Calculated properties

compound & symmetry & case & method & result \\
\hline
Sc₅GeTe₅ & P1̄ & iodine dopant on a tellurium site (site 3 of 3), 1 in 15 & r2SCAN & length of lattice vector a 5.817 Å; b lattice parameter 7.114 Å; lattice constant c 8.197 Å; average distance from the impurity site to the 5 nearest atoms 3.098 Å; per-atom volume change ΔV/V0 0.366 % \\
NbTaC₂ (112̄0) surface & R3m & 7.7 Å film & r2SCAN & mean nearest-neighbour distance 2.122 Å; separation of the film's two opposite outermost atomic planes 6.260 Å; minimum distance between any two atoms 2.058 Å \\